* P2(ads) on RuAl(100) with Al termination: rev-vdW-DF2 (remark: this method missed its lab check) formation energy w.r.t. PH₃(g) + H₂(g) -1.50 eV
* parallel bilayer of HfS2 on GaS in AbbA AbC stacking, stacking listed bottom to top, anions in uppercase, layers strained to a common in-plane lattice constant: optB86b-vdW (remark: not checked against measurements; sensitive to the choice of valence shells) interlayer sliding energy relative to the AbbA BcA registry 67.70 meV per unit cell, perpendicular distance between facing atomic planes of neighbouring layers 3.593 Å
* amorphous indium gallium zinc oxide with an atomic ratio of In:Ga:Zn = 10:1:1, In atom (bonded to 6 O; to 5 O without the defect; 3.88 Å from the defect) at an O vacancy (charge 0; the missing O was bonded to 3 In; nearest metals In at 1.9 Å, In at 2.0 Å, In at 2.3 Å, In at 3.5 Å and In at 3.8 Å): HSE06 on r²SCAN geometries (remark: such values missed their lab check, which had only other elements; a learned potential made the glass; it may ionize in a larger cell) ¹¹⁵In quadrupole coupling C_Q (eQV_zz/h) -134 MHz
* H-elimination step BHN(C(CH₃)(NCH₃))(CH₃)(ad) → BN(C(CH₃)(NCH₃))(CH₃)(ad) + H(ad) on Co(0001): rev-vdW-DF2 (remark: not checked against measurements) reaction energy relative to isolated adsorbed species, without coadsorbate interactions -0.27 eV
* gaseous MoCl4I⁻, anion of: tetrachloroiodomolybdenum: ωB97M-V//ωB97X-D3(BJ) ground-state 2S + 1 value 3
* reaction Ti(NH3)(Cp)* → Ti(Cp)* + NH3* on N/Ti-terminated TiN(100): r²SCAN+rVV10//rev-vdW-DF2 (remark: the same calculation in rev-vdW-DF2 missed its lab check; the saddle has no imaginary mode on a rigid slab) activation energy from the adsorbed reactant 0.40 eV
* antiparallel bilayer of PtS2 with its upper layer shifted 1/6 of the cell's long diagonal from AbC CbA stacking, under a vertical pressure of 2 GPa, sites lettered from the bottom, anions in capitals, AbC AcB is at 1/3: r²SCAN+rVV10 (remark: not checked against measurements) total energy (enthalpy) minus that of the AbC AcB stacking 128.67 meV per unit cell, perpendicular distance between facing atomic planes of neighbouring layers 3.129 Å, electrostatic potential difference (vacuum above minus vacuum below) 25.1 mV
* amorphous form of InGaZnO₄, H atom (neighbours Ga at 1.70 Å (which has 5 O), Zn at 1.79 Å (3 O); nearest O at 2.60 and 2.60 Å) at interstitial H (charge -1; as H on metal; nearest metals Ga at 1.7 Å, Zn at 1.8 Å, Ga at 2.9 Å, Zn at 2.9 Å and Ga at 3.2 Å): HSE06 on r²SCAN geometries (remark: such values missed their lab check, which had only other elements; a learned potential made the glass; usually not the lowest form at this charge) C_Q(²H) 0.064 MHz, EFG asymmetry parameter η 0.23
* amorphous indium gallium zinc oxide with an atomic ratio of In:Ga:Zn = 5:1:6, random atom, no defects introduced: r²SCAN ΔSCF (remark: not checked against measurements; a learned potential made the glass) Zn 2p ⟨ΔEb⟩ over the 3 sites with bonds to 5 O (zero at the mean Zn binding energy of the film without defects) -0.10 eV
* bixbyite In2O3 (Ia-3), Sc on In's site, C2-symmetric In site, neutral, 1e20 defects/cm³: HSE06 (partly with r²SCAN force constants) + T-matrix and Boltzmann transport (remark: the same calculation in r2SCAN missed its lab check) suppression of the phonon thermal conductivity at 300 K 2.8 %, defect contribution to the thermal resistivity at 300 K 2.3 m K/kW
* h-BN (P6₃/mmc), Cr at an interstitial site: r²SCAN+rVV10 chromium Bader net charge at a total defect charge of +2 1.35 e, chromium Bader net charge at a total defect charge of +1 0.98 e, chromium Bader net charge at a total defect charge of 0 0.75 e, chromium Bader net charge at a total defect charge of -1 0.71 e
* gaseous YCl2(OEt), name: dichloro(ethoxo)yttrium: ωB97M-V//ωB97X-D3(BJ) Y(5s) character of the attached electron's orbital at the anion's equilibrium geometry 46 %, Y(4d) character of the attached electron's orbital at the anion's equilibrium geometry 27 %, excess-electron orbital weight outside the occupied free-atom shells (relaxed anion) 25 %, √⟨r²⟩ of the excess-electron orbital at the anion's equilibrium structure 2.3 Å
* gas-phase dissociation Zr(MeCp)2 → Zr(MeCp) + MeCp: r²SCAN-D4//ωB97X-D3(BJ) (remark: not checked against measurements; a ground state's spin is unsure) bond dissociation energy (BDE) at 0 K 4.51 eV
* hydroxyl-covered monoclinic HfO₂(001) with a bridging OH density of 7.6 × 10¹⁴ cm⁻², N atom (in C8H25HfN4; bonded to 2 C and Hf, and to Hf of the surface) of reacted Hf(NMe2)4 (turned into C8H25HfN4 (with H from the slab, on Hf and O)), areal coverage of 0.95 per square nanometer: PBEsol ΔSCF on r²SCAN+rVV10 geometries (remark: not checked against measurements; other products may be lower) core-level shift (CLS) of N 1s referenced to the N atom with 2 C and one Hf as nearest neighbors in an isolated Hf(NMe2)4 molecule -0.12 eV
* bond scission of adsorbed SiF(CH₃)₃ that gives Si(CH₃)₃* and F* on tungsten (110): RPBE//rev-vdW-DF2 transition-state energy relative to the gas-phase reactant 1.27 eV
* ion-pair production in the gas phase (e + Ru(C₆H₆)(C₄H₆) → C₆H₆⁺ + Ru(C₄H₆)⁻ + e), ligand: butadiene: B2GP-PLYP-D3(BJ)//ωB97X-D3(BJ) (remark: not checked against measurements) thermodynamic threshold energy at 0 K 12.24 eV
* Al3Li (Pm-3m), Al on Li's site paired with one Li vacancy: PBEsol (remark: the same calculation in r2SCAN missed its lab check on diffusion in compounds) effective formation energy at 300 °C and exact stoichiometry 0.90 eV
* one Sc atom on a substrate-free GaS single layer with an isolated S vacancy in the uppermost S plane, adatom arriving from the upper side, at its relaxed position, 63-atom periodic layer: r²SCAN+rVV10 HOMO energy referenced to vacuum at the atom-bearing face -4.77 eV, E_LUMO vs. vacuum level on the side with the atom -3.84 eV
* reaction Si3H8* → SiH3SiHSiH3* + H* on Ru/Si-terminated CsCl-type RuSi(110) precovered with 1.2 dmbd per nm², 1.7 nm² cell, dmbd: 2,3-dimethylbutadiene: optB88-vdW//rev-vdW-DF2 (remark: the same calculation in rev-vdW-DF2 missed its lab check on clean surfaces' barriers; an adsorbate has partly split; it may split as it lands; the surface itself rearranges) activation energy from the adsorbed reactant 0.71 eV
* tetragonal P42/nmc phase of ZrO₂ with La (6.25% of cation sites) and Y (6.25% of cation sites), charge-balanced by vacancies on 3.12% of the O sublattice, cell and ions relaxed to zero stress, single Zr₂₈La₂Y₂O₆₂ SQS cell: r²SCAN+rVV10 CN_eff(La) 7.8, mean La bond length 2.438 Å, CN_eff(Zr) 6.8, mean Zr bond length 2.158 Å, CN_eff(Y) 7.3, mean Y bond length 2.322 Å
* m-HfO₂ (space group P21/c) with substitutional La at 6.25% and Al at 6.25% of cation sites plus charge-compensating vacancies at 3.12% of O sites, cell and ions relaxed to zero stress, single Hf₂₈La₂Al₂O₆₂ SQS cell: PBEsol (remark: not checked against measurements; the polar phase is strongly distorted) energy relative to the polar orthorhombic Pca2_1 phase -30.9 meV per formula unit
* decomposition of chemisorbed or physisorbed Al(CH₃)Br to surface-bound Al(CH₃) and Br on Al/Sc-terminated Al₃Sc(111): harmonic transition-state theory on r²SCAN+rVV10//rev-vdW-DF2 (remark: the same calculation in rev-vdW-DF2 missed its lab check on barriers) lg(k_fwd/s⁻¹) at 200 °C 10.6, lg(k_fwd/s⁻¹) at 300 °C 11.0, lg(k_fwd/s⁻¹) at 400 °C 11.2, base-10 logarithm of the per-site reverse rate constant in s⁻¹ at 300 °C and unit coverages 9.8
* gas-phase dissociative ionization e⁻ + SnCl3(SMe) → SnCl2(SMe)⁺ + Cl + 2 e⁻: PBE0-D3(BJ)//ωB97X-D3(BJ) (remark: not checked against measurements) thermodynamic threshold energy at 0 K 11.37 eV
* Mo(110)-(2×1) with 0.5 ML of O in threefold hollow sites, surface Mo atom (bonded to O and 10 Mo, and to O and C of the adsorbate; 1.1 Å below the adsorbate-free surface's top heavy atom) beside reacted tricarbonyl(2,3-dimethylbutadiene)ruthenium (split into C8H10O2Ru (on Mo and O) and CO (on Mo)), areal coverage of 0.89 per square nanometer: RPBE ΔSCF on r²SCAN+rVV10 geometries (remark: its lab check passed, but had no case like this; other products may be lower) Mo 3d5/2 binding energy (referenced to the Fermi level, calibrated to one measured line) 228.19 eV, Mo 3d5/2 binding energy shift relative to the substrate peak 0.29 eV